Simulation summary

rock salt MgSe in No. 225, calcium at the magnesium position (Ca_Mg), substituted fraction x = 1/27; SCAN (remark: doubtful: it includes the strain energy of another functional's geometry); substitutional energy -1.45 eV
tetragonal MgGa2 in No. 139; r²SCAN; density of states within about 0.4 eV of the Fermi energy 0.366 states/eV per atom
tetragonal Ti2FeIr in No. 123, cobalt at the iron position (Co_Fe), substituted fraction x = 1/8; r²SCAN; density of states within about 0.4 eV of the Fermi energy 0.581 states/eV per atom; spin polarization near the Fermi level 30.89 %; net spin magnetic moment per cell 6.422 μB; max. atomic spin moment ms 1.768 μB
cubic TiMnRuSn in No. 216; DFT-LDA; density of states within about 0.2 eV of the Fermi energy 0.799 states/eV per atom; mean carrier speed at the Fermi energy 1.898 10⁵ m/s; spin polarization near the Fermi level -76.73 %; max. atomic spin moment ms 0.952 μB